Task: estimate the LAK on r2SCAN geometries result for an O atom (bonded to 1 In and 2 Zn; to 1 In and 3 Zn without the defect; 3.18 Å from the defect) at an O vacancy (charge +2; the missing O was bonded to 1 In and 3 Zn; nearest metals Zn at 1.9 Å, In at 2.6 Å, Zn at 2.7 Å, Zn at 2.7 Å and Zn at 3.1 Å) in In-Zn-O in the amorphous phase (In:Zn at. ratio 1:3) (remark: such values missed their lab check; a learned potential made the glass).
Answer: quadrupole coupling C_Q of ¹⁷O -4.44 MHz

Q: What does RPBE on r2SCAN+rVV10 geometries give for single Ir adatom on a free-standing pristine 1H-WSe2 monolayer (remark: the same calculation in r2SCAN+rVV10 missed its lab check)?
A: The binding energy (at its deepest site, against the free atom, positive if bound) is 1.70 eV and the energy relative to the free atom (at the transition state for passing through) is -0.14 eV.

Task: estimate the HSE06 ΔSCF on r2SCAN geometries result for an O atom (of a hydroxyl; neighbours Zn at 2.05 Å (which has 3 O), In at 2.14 Å (5 O); H at 0.973 Å; 0.97 Å from the defect) at interstitial H (charge -1; as a hydroxyl; nearest metals Zn at 2.6 Å, In at 2.8 Å, Ga at 2.9 Å, Ga at 2.9 Å and In at 3.1 Å) in amorphous InGaZnO4 of low density (5.53 g/cm³) (remark: a learned potential made the glass; it may ionize in a larger cell; metals trap two of the electrons, and in HSE06 such forms are almost never as stable as charge +1; without the cell's charged background, about 0.2 eV higher per unit of positive charge).
Answer: core-level O 1s binding-energy shift (relative to its element's mean in the defect-free film) 0.12 eV

Task: estimate the r2SCAN+rVV10 result for the reaction [C5H14NSi]* + CoCp2 → C5H5* + [C5H14NSi]Co(C5H5)* (CoCp2 = bis(cyclopentadienyl)cobalt) at a full inhibitor layer of (dimethylamino)trimethylsilane (bound by SiMe3(NMe2) → SiC5H14N* + ½ H2; 2.0 per nm²) on bare Co(0001) (1.47 nm² cell) (remark: not checked against measurements; from a constrained structure, not a true saddle).
Answer: transition-state energy (relative to the separated reactants) 1.81 eV and activation barrier (from the adsorbed state) 2.53 eV